First-principles data

We ran r2SCAN+rVV10 on a Zn atom (in C2H5Zn; bonded to C, and to 2 O of the surface) of the adsorbed product of the step O-H* + ZnEt2 → O-ZnEt* + C2H6 on GaAs (110) face with all top gallium sites singly occupied by OH and all top arsenic sites singly occupied by hydrogen (surface coverage 0.74 nm⁻²) (remark: the surface is metastable, as it has a lower form; the product may have lower forms) and found that its d_Zn-C is 1.94 angstrom, its shortest adsorbate–surface Zn–O distance is 1.81 angstrom, its Zn-O bond length to surface (max) is 2.21 angstrom and its height h above the top non-H atom of the adsorbate-free slab is 1.0 angstrom.